Simulation summary

According to PBEsol, Rb2CuBiF6 [P4/mmm, tetragonal] (at the lattice parameters of K2CuBiF6) has a computed band gap of 0.00 eV.
At the SCAN level, HfTaNb2N4 [P2/m, monoclinic] (pressure: 5 GPa) shows a volume of 10.7 Å³ per atom.
At the SevenNet-0 (machine-learned potential) level, Zn4GeSiO8 [P3m1, trigonal] shows an elastic constant C11 of 116.9 GPa, an elastic constant C12 of 119.0 GPa, an elastic constant C13 of 82.87 GPa, an elastic constant C33 of 282.9 GPa and an elastic constant C44 of 36.25 GPa.
According to SevenNet-0 (machine-learned potential), CoAl2 [P-3m1] has a formation energy of -0.28 eV per atom.
At the PBE level, yttrium monoaluminate (YAlO3) [R32, rhombohedral] shows a lattice constant a of 5.379 Å, a lattice constant c of 13.94 Å, a density of 4.674 g/cm³ and a mean distance to the nearest neighbour of 2.025 Å. Experiment gives YAlO3 (orthorhombic perovskite, Pnma) a density of 5.35 g/cm³.
At the PBEsol level, Li2TlSe2 [I4/mmm, tetragonal] shows a formation energy of -0.71 eV per atom.
According to PBEsol, IrCoAl2 [P4/mmm, tetragonal] (uniaxial strain ∥ [001]: +1.2%) has a volume of 12.4 Å³ per atom.
At the r2SCAN level, GeBiSb3Te7 [P3m1] (remark: doubtful: the gap is so narrow that the bands may be inverted) shows a hole mass (harmonic mean over directions) of 0.038 m_e.
According to MACE-MPA-0 (machine-learned potential), In6AlGaS8 [Amm2, orthorhombic] has a formation energy of -0.56 eV per atom.
At the PBEsol level, Au3Cu3Sn5Sb [P3m1, trigonal] shows a computed band gap of 0.00 eV.
According to PBEsol, ScGa2AlO6 [Cm, monoclinic] has a computed band gap of 3.11 eV.
According to PBE, RuCoNiAl3 [P3m1, trigonal] has a density of states within about 0.2 eV of the Fermi level of 0.455 states/eV per atom.